DFT results

Compound & Space group & Method & Result \\
\hline
Ti4AlAsN2 & P-6m2, hexagonal & r2SCAN meta-GGA & formation energy -1.33 eV/atom \\
Pt5Ag3 & Amm2 & r2SCAN meta-GGA & permittivity at 633 nm (ε1) -13; permittivity at 633 nm (ε2) 19 \\
SrLaFeRuO6 & Pc, monoclinic & HSE06 hybrid DFT & sizes of the largest moments within atomic spheres (Fe) 3.97 μB; sizes of the largest moments within atomic spheres (Ru) 1.18 μB; sizes of the largest moments within atomic spheres (O) 0.18 μB \\
YCu11Al & C2/m, monoclinic & r2SCAN meta-GGA & mean Bader charge (Y) 1.77 e; mean Bader charge (Cu) -0.31 e; mean Bader charge (Al) 1.66 e \\